crystal	symmetry	theory	density [g/cm³]	energy above competing phases [meV/atom]	cohesive energy [eV/atom]	measured
cubic TiS2	Fd-3m, #227	r2SCAN+rVV10	3.21	15	5.19	TiS2 (P-3m1): density 3.22 g/cm³ (approximate), cohesive energy 4.94 eV per atom (heats of formation)